Computed values

Calculations on an adsorbed Mo monomer on fully F-capped Si(111) (one F per topmost Si) with r2SCAN+rVV10 (remark: the adatom is metastable, as it's lower once it enters or rearranges the surface; functionals disagree on its spin; an idealized termination) yield a distance to the nearest Si atom (at its lowest site) of 2.31 Å, a height above the clean surface's outermost atom (at its lowest site) of -1.17 Å and a magnitude of its Hirshfeld spin moment (at its lowest site) of 1.52 μB.